| formula | symmetry | system | measured | method | work function Φ [eV] |
|---|---|---|---|---|---|
| hcp Rh | P63/mmc | (11-20) surface, 9.5 Å film | Rh (fcc, Fm-3m): work function = 4.8 eV (photoelectric) | PBE | 4.7 |
| Ni2GeSi | - | (100) film, about 9 Å thick | - | PBEsol | 4.7 |